Simulation summary

- CrCu2Cs2Te4 (space group No. 12): r2SCAN mean bond length between the Cs site and its 14 nearest neighbours 4.016 Å